crystal & space group & functional & E_form(RPA) normalised by the number of Mg atoms [eV] \\
\hline
GaAuMg & No. 189 & derived from the RPA on formation and cohesion (on PBEsol's orbitals) & -1.31 \\
CoMgSi & No. 62 & derived from the RPA on formation and cohesion (on PBEsol's orbitals) & -1.00 \\
Heusler MgNi2In & Fm-3m & derived from the RPA on formation and cohesion (on PBEsol's orbitals) & -0.87 \\
CoMgGe & No. 62 & derived from the RPA on formation and cohesion (on PBEsol's orbitals) & -0.82 \\
Mg2NiRu3Sn2 & R3m & derived from the RPA on formation and cohesion (on PBEsol's orbitals) & -0.93 \\
Ni₃CoMg₄Si₄ & No. 6 & derived from the RPA on formation and cohesion (on PBEsol's orbitals) & -1.17 \\
MgRu2Sb & Fm-3m & derived from the RPA on formation and cohesion (on PBEsol's orbitals) & -0.98 \\